Calculated properties

## cubic copper (Cu) (#225), Mg impurity on the (100) surface, unreconstructed vicinal (9 -1 1) surface, steps along [011], terrace width 11.4 Å, one Mg per 7.6 Å of step length, Mg substituting for a surface-layer Cu atom in the middle of the terrace
PBEsol results
height above the unrelaxed terrace: 0.37 Å
shortest Mg-Cu distance: 2.62 Å

## cubic rhodium (Rh) (#225), W impurity on the (111) surface, unreconstructed stepped (332) surface, 12.3 Å wide terraces, close-packed B steps with triangular microfacets, one first-layer Rh at the terrace center replaced by W every 8.0 Å parallel to the step
PBEsol results
height above the unrelaxed terrace: -0.10 Å
shortest W-Rh distance: 2.56 Å